Computed values

Q: What does PBE0 give for the copper indium gallium oxide Cu<sub>2</sub>InGaO<sub>4</sub> (space group P-3m1) (biaxially strained by +1.2% in the (0001) plane)?
A: The calculated smallest direct gap is 3.487 eV.

Q: What does PBEsol give for the lithium hafnium oxide Li<sub>8</sub>HfO<sub>6</sub> (space group R-3) (biaxially strained by -1% in the (0001) plane)?
A: The calculated smallest direct gap is 5.545 eV.

Task: estimate the PBEsol result for Na<sub>4</sub>H<sub>3</sub>F (space group Pm-3m) (uniaxially strained by +1% along [110], zero transverse strain).
Answer: calculated smallest direct gap 4.531 eV

Task: estimate the PBEsol result for calcite-type GaBO3 (space group R-3c) (+3% biaxial strain in the (10-10) plane).
Answer: calculated smallest direct gap 3.613 eV